Formula, Space group, Case, Functional, Remark, Result
CrNb, Pm-3m, -, PBEsol, -, mean atomic volume 14 Å3/atom
tetragonal ScRhAu₂, "P4/mmm, No. 123", +3% uniaxial strain parallel to [110], LDA, -, mean atomic volume 16 Å3/atom
trigonal Ga₅AlPN₅, "P3m1, No. 156", -, r²SCAN, -, theoretical band gap E_g 0.0 eV
rhombohedral AlB₃N₃P, "R3m, No. 160", -, r2SCAN-L, -, mean atomic volume 9 Å3/atom
tetragonal Y₂PtNi, "P4/mmm, No. 123", -, HSE12, -, average DOS within approximately ±0.2 eV of the Fermi level 0.448 states/eV per atom
hexagonal Lu₄SnN₂S, "P-6m2, No. 187", -, PET-MAD-S 1.6 (machine-learned potential), -, compression modulus 114 GPa
rhombohedral KCuCl₂, "R-3m, No. 166", -, WC, -, mean atomic volume 35 Å3/atom
NaCu2VSe4, P-42m, -, PBEsol, doubtful, average ε_∞ 5.747; orientationally averaged refractive index in the long-wavelength limit 2.397